First-principles data

Task: estimate the HSE06 ΔSCF on r²SCAN+rVV10 geometries result for a C atom (in C3H8ClOSi; bonded to 3 H and C) of the adsorbed product of the step O-Si(nPr)Cl2* + H2O → O-Si(nPr)Cl(OH)* + HCl (earlier: Si(nPr)Cl3 binds at O-H and loses Cl as HCl) on α-cristobalite SiO<sub>2</sub>(101) surface with 4.9 single silanol groups per nm² (θ = 0.61 nm⁻²) (remark: its lab check passed, but had no case like this; the product may have lower forms).
Answer: core-level C 1s binding energy (from the vacuum level of the adsorbate-free surface, calibrated to one measured line) 289.96 eV